Simulation summary

| Crystal | Case | Theory | Remark | Result |
|---|---|---|---|---|
| isolated slab with 6 metal-atom layers built from bulk P21/c Hf0.5Zr0.5O2 in the (001) orientation | cations ordered in alternating Hf and Zr planes, 3 H2O per surface, in-plane cell area 27 Å² | r2SCAN+rVV10 | not checked against measurements; some molecules are loosely bound and turn easily; sensitive to the arrangement of H | mean bond length of oxygen with 2 cation neighbours on the face of higher vacuum level E_vac 2.03 angstrom; average Bader charge of O bonded to 2 cations at the surface with the higher vacuum level -1.28 e |
| a free-standing (210) film of 4 cation layers cut from brookite (Pbca) TiO2 | indexed on a 9.2 × 5.4 × 5.1 Å cell, with 4 H2O taken up on each face per 73 Å² cell | r2SCAN+rVV10 | not checked against measurements; sensitive to the arrangement of H | average metal–oxygen bond distance for O bonded to 2 cations on the side with the lower vacuum level 1.88 angstrom; average Bader charge of O bonded to 2 cations at the surface with the lower vacuum level -1.11 e; average metal–oxygen bond distance for O bonded to 3 cations on the side with the lower vacuum level 1.97 angstrom; average Bader charge of O bonded to 3 cations at the surface with the lower vacuum level -1.18 e; average cation–OH bond length for OH coordinated to 1 cation on the lower-vacuum-level face 1.88 angstrom; atoms-in-molecules (AIM) charge averaged over OH species bonded to 1 cation on the face with the lower-lying vacuum level -0.58 e |
| a free-standing (10-10) film of 5 cation layers cut from hexagonal (P-3m1) La2O3 | indexed on a 3.9 × 3.9 × 6.1 Å cell, bare | r2SCAN+rVV10 | not checked against measurements | mean bond length of oxygen with 2 cation neighbours on the face of higher vacuum level E_vac 2.22 angstrom; average Bader charge of O bonded to 2 cations at the surface with the higher vacuum level -1.35 e; mean bond length of oxygen with 4 cation neighbours on the face of higher vacuum level E_vac 2.47 angstrom; average Bader charge of O bonded to 4 cations at the surface with the higher vacuum level -1.39 e |